At the rev-vdW-DF2 level, an ordered monolayer of the alcohol C10H5F17O (R-OH → RO* + H*, R = 1H,1H,2H,2H-perfluorodecyl, H* on a surface anion) on bare SnO2(110) in the rutile structure (Γ = 3.11 molecules nm⁻², 2/cell) (remark: this kind of calculation missed its lab check; sensitive to the slab's thickness) shows a SAM thickness (uncoated surface's top atom to molecules' top atom, H atoms excluded) of 11.4 Å.
According to rev-vdW-DF2, an ordered monolayer of the amine C6H7N (R-NH2 → RNH2*, R = phenyl) on bare AlN(10-10) (2.59 molecules per nm², 2 per cell) (remark: this kind of calculation missed its lab check; protons moved, so the layer isn't quite the equation's product) has a SAM thickness (uncoated surface's top atom to molecules' top atom, H atoms excluded) of 3.7 Å.
According to rev-vdW-DF2, an ordered monolayer of the phosphonic acid C10H6F17O3P (R-PO(OH)2 → RPO3H* + H*, R = 1H,1H,2H,2H-perfluorodecyl, H* on a surface anion) on α-Al2O3 (surface orientation (1-102), no adsorbates) (Γ = 2.05 molecules nm⁻², 1/cell) (remark: this kind of calculation missed its lab check) has a SAM thickness (uncoated surface's top atom to molecules' top atom, H atoms excluded) of 10.2 Å.
At the rev-vdW-DF2 level, an ordered monolayer of the phosphonic acid C7H9O3P (R-PO(OH)2 → RPO3H* + H*, R = benzyl, H* on a surface anion) on pristine (10-10) face of GaN (Γ = 3.04 molecules nm⁻², 1/cell) (remark: this kind of calculation missed its lab check; protons moved, so the layer isn't quite the equation's product) shows a SAM thickness (uncoated surface's top atom to molecules' top atom, H atoms excluded) of 6.4 Å.
According to rev-vdW-DF2, an ordered monolayer of the phosphonic acid C6H7O3P (R-PO(OH)2 → RPO3H* + ½ H2, R = phenyl) on bare Al(111) (3.63 molecules per nm², 1 per cell) (remark: this kind of calculation missed its lab check) has a SAM thickness (uncoated surface's top atom to molecules' top atom, H atoms excluded) of 6.8 Å.
At the rev-vdW-DF2 level, an ordered monolayer of the sulfonic acid C4H10O3S (R-SO3H → RSO3* + ½ H2, R = butyl) on pristine (110) face of RuAl (Γ = 3.19 molecules nm⁻², 2/cell) (remark: this kind of calculation missed its lab check; r2SCAN+rVV10's magnetism here may be an artefact) shows a SAM thickness (uncoated surface's top atom to molecules' top atom, H atoms excluded) of 5.1 Å.
At the rev-vdW-DF2 level, an ordered monolayer of the carboxylic acid C11H5F17O2 (R-COOH → RCOO* + H*, R = 1H,1H,2H,2H-perfluorodecyl, H* on a surface anion) on bare TiO2(110) in the rutile structure (Γ = 3.49 molecules nm⁻², 2/cell) (remark: this kind of calculation missed its lab check; sensitive to the slab's thickness; protons moved, so the layer isn't quite the equation's product) shows a SAM thickness (uncoated surface's top atom to molecules' top atom, H atoms excluded) of 14.5 Å.
According to rev-vdW-DF2, an ordered monolayer of the carboxylic acid C7H6O2 (R-COOH → RCOO* + ½ H2, R = phenyl) on bare Au(111) substrate (Γ = 3.92 molecules nm⁻², 2/cell) (remark: this kind of calculation missed its lab check; without the herringbone reconstruction) has a SAM thickness (uncoated surface's top atom to molecules' top atom, H atoms excluded) of 6.9 Å.